Calculated properties

Formula & Symmetry & Method & Mass-specific isochoric heat capacity at 298 K [J g⁻¹ K⁻¹] \\
\hline
La5V2O12 (lanthanum vanadium oxide) & C2 & r²SCAN+U & 0.388 \\